DFT results

We ran HSE06 on r2SCAN geometries on an O atom (bonded to 2 In and 1 Ga; 3.00 Å from the defect) at an O vacancy (charge +2; the missing O was bonded to 1 In and 2 Ga; nearest metals Ga at 1.9 Å, Ga at 2.2 Å, In at 2.7 Å, Ga at 3.2 Å and Zn at 3.5 Å) in low-density a-InGaZnO4 (ρ = 5.24 g/cm³) (remark: such values missed their lab check; a learned potential made the glass) and found that its ¹⁷O QCC (C_Q) is 5.79 MHz.